First-principles data

r2SCAN+rVV10 run on bare TiN(100), reaction Mo(cht)(CO)3 → Mo(cht)(CO)2* + CO* (and then CO leaves to the gas; Mo(cht)(CO)3 = tricarbonyl(cycloheptatriene)molybdenum) at a full inhibitor layer of acetylacetone (enol) (bound by Hacac → C5H7O2* + ½ H2; 3.4 per nm²), less one molecule per cell,, 1.78 nm² cell (remark: a spectator ligand has slipped on or left its metal) finished: transition-state Mo–C distance (reacting atoms) = 2.65 Å, transition-state Mo–Ti distance (reacting atoms) = 3.13 Å, transition-state C–Ti distance (reacting atoms) = 2.35 Å